Calculated properties

Task: estimate the DFT (r2SCAN) result for lanthanum- and chlorine-doped tetragonal Hf0.5Zr0.5O2 (space group P42/nmc) with La on 6.25% of the cation sites and Cl on 3.12% of the anion sites (zero stress, one Hf15Zr15La2O62Cl2 special quasirandom structure (SQS)) (remark: not checked against measurements; the tetragonal cell is distorted, and is tetragonal only on average).
Answer: average high-frequency dielectric constant ε_∞ 4.86